{"formula": "WSi12As6 (2-1-19) surface", "sg": "#148", "xc": "DFT-r2SCAN", "remark": "perhaps lowered by a distortion", "surface energy [J/m²]": 0.49}
{"formula": "Al3Zr10N16", "sg": "R-3m", "xc": "DFT-r2SCAN", "bulk modulus B_0 [GPa]": 219}
{"formula": "In3HfO6", "sg": "#148", "xc": "DFT-r2SCAN", "crystal density [g/cm³]": 7.56, "energy above the lowest-energy combination of other phases [meV atom⁻¹]": 179, "cohesion energy [eV atom⁻¹]": 5.26, "DOS at the Fermi level [per eV per atom]": 0.13}
{"formula": "Rb2Sn4TeCl8", "sg": "P-1", "xc": "HSEsol", "total magnetic moment per atom [μ_B/atom]": 0.00}
{"formula": "As2TeS2", "sg": "C2", "xc": "HISS", "band gap calculated with HISS [eV]": 1.96, "computed HISS minimum direct gap minus fundamental gap [eV]": 0.11}
{"formula": "Zr2Al", "sg": "#65", "xc": "DFT-r2SCAN", "average volume per atom [Å^3/atom]": 20.5}
{"formula": "InGa2N3", "sg": "#9", "xc": "r2SCANh", "average volume per atom [Å^3/atom]": 12.5}
{"formula": "AgCu2AlGeS5", "sg": "#9", "xc": "DFT-r2SCAN", "ΔH_f [eV atom⁻¹]": -0.59}
{"formula": "MgAl2S4 (magnesium thioaluminate)", "sg": "#166", "xc": "r2SCAN+rVV10", "crystal density [g/cm³]": 2.39, "energy above the lowest-energy combination of other phases [meV atom⁻¹]": 38, "cohesion energy [eV atom⁻¹]": 4.46}
{"formula": "delafossite AuAlO2", "sg": "#166", "xc": "r2SCAN+rVV10", "bulk modulus B_0 [GPa]": 200}
{"formula": "LiP", "sg": "P3221", "xc": "r2SCAN+D4", "ΔH_f [eV atom⁻¹]": -0.47}
{"formula": "Zn5O4S", "sg": "#194", "xc": "DFT-r2SCAN", "total magnetic moment per atom [μ_B/atom]": 0.00}
{"formula": "Sr8BiSb3Se2", "sg": "C2", "case": "(010) surface", "xc": "r2SCAN+rVV10", "remark": "perhaps lowered by a distortion", "surface energy [J/m²]": 0.63}
{"formula": "Li2Cu5S5", "sg": "#5", "xc": "DFT-r2SCAN", "shear modulus [GPa]": 35, "modulus of elasticity [GPa]": 92}
{"formula": "CaHfS3", "sg": "Pnma", "case": "wavelength: 355, thickness: 2000, diameter: 80, bias: 5, gap: HSE06, bands: semilocal", "xc": "HSE06, with r2SCAN's spin-orbit correction", "computed photodiode band gap [eV]": 2.27}
{"formula": "ReRuOsB6", "sg": "Pmn21", "xc": "DFT-r2SCAN", "average volume per atom [Å^3/atom]": 9.1}